Calculated properties

At the r²SCAN+rVV10 level, Mn2TeSe3 (space group P-3m1, #164) shows a Te-site μ_spin magnitude (incl. SOC) of 0.21 μ_B, a Se-site μ_spin magnitude (incl. SOC) of 0.18 μ_B and a total spin magnetic moment with spin-orbit coupling of 6.19 μB per formula unit.

According to r²SCAN+U, CsInNpBr6 (space group P312, #149) has a Np-site μ_spin magnitude (incl. SOC) of 2.86 μ_B and a total spin magnetic moment with spin-orbit coupling of 2.88 μB per formula unit.